crystal; space group; method; remark; total magnetic moment per atom [μB per atom]
KMoF5; P4/mmm; PBE; -; 0.0
CaCu₄As₂; R3̄m; r²SCAN+rVV10; -; 0.0
Cs₃CoCl₅; I4/mcm; r²SCAN+rVV10; the magnetic order is undecided; 0.3
NeLaOBr; P4/nmm; r²SCAN+rVV10; -; 0.0
Ba₂NiCoO₆; P3̄m1; r2SCAN; -; 0.0
CsRbCa₂H₆; Fm3̄m; PBE; -; 0.0
MnSbF₈; Cmmm; r²SCAN+U+rVV10; -; 0.0
Fe₂PdPt; P4/mmm; r2SCAN; -; 1.8